bare Co(0001), surface Co atom (bonded to 9 Co, and to Cl of the adsorbate; 0.1 Å above the adsorbate-free surface's top heavy atom; one of 6 alike) beside the adsorbed product of the step TiCl3* → TiCl2* + Cl* (earlier: TiCl4 dissociates at its bond to Cl), coverage 1.19 per nm² by PBEsol ΔSCF on r²SCAN+rVV10 geometries (remark: its lab check passed, but had no case like this; the product may have lower forms; about the mean of a spin-split line) -> cobalt 2p3/2 core-electron binding energy shift (ΔCEBE) from the same level in the substrate -0.20 eV